Computed values

According to r²SCAN, Sc diffusion in bulk hcp Ru (remark: this method missed its lab check) has an energy of the substitutional Sc above the most stable state of Sc there of 0.00 eV and an energy of the pair of substitutional Sc and a vacancy on Ru sites above the most stable state of Sc there of 2.48 eV.